DFT results

- hydroxyl-covered m-HfO₂(1̄11) with terminal OH at 2.3/nm², bridging OH at 2.3/nm² and H₂O at 2.3/nm², surface Hf atom (bonded to 6 O, and to N of the adsorbate; 1.9 Å below the adsorbate-free surface's top heavy atom) beside reacted Hf(NMe2)4 (split into C6H19HfN3 (with H from the slab, on Hf and O) and C2H7N (with H from the slab, with no bond to the surface)), adsorbed at an areal density of 0.76/nm²: PBEsol ΔSCF on r2SCAN+rVV10 geometries (remark: its lab check passed, but had no case like this; other products may be lower; less sure for a transition metal in a compound) core-level Hf 4f7/2 binding-energy shift (relative to the substrate's own line) -0.07 eV